According to HSE06, C4H8ClCuOS in P21/c, no. 14 has a calculated lowest direct bandgap of 4.67 eV and a calculated fundamental gap including spin–orbit effects of 4.63 eV.
According to HSE06, RbMgVO4 in F-43m has a calculated lowest direct bandgap of 5.52 eV and a calculated fundamental gap including spin–orbit effects of 5.29 eV.
According to HSE06, NaAc2US6 in R3, no. 146 has a calculated lowest direct bandgap of 2.95 eV.
At the HSE06 level, ordered Cs1.5Rb0.5ZnGe in Pm, no. 6 shows a calculated lowest direct bandgap of 0.84 eV and a calculated fundamental gap including spin–orbit effects of 0.84 eV.
At the HSE06 level, ordered Na2.5Li0.5CoCO7P in P1, no. 1 shows a calculated lowest direct bandgap of 4.73 eV.
At the r²SCAN level, Ba2ScPuO6 in P-1, no. 2 shows a calculated lowest direct bandgap of 1.23 eV and a calculated fundamental gap including spin–orbit effects of 1.24 eV.
According to HSE06, La2Fe2S5 in Cmc21, no. 36 has a calculated lowest direct bandgap of 2.00 eV.
According to HSE06, RbTl2UI6 in R3, no. 146 has a calculated lowest direct bandgap of 3.05 eV.